| Formula | System | Theory | Remark | Solute segregation energy to the lowest-energy site from a substitutional site in bulk Rh (negative if bound) [eV] |
|---|---|---|---|---|
| Cl impurity at the Σ7 (321)[1̄11] symmetric tilt grain boundary of face-centered cubic Rh | one solute atom per 0.81 nm² | RPBE | the same calculation in r2SCAN missed its lab check | -1.46 |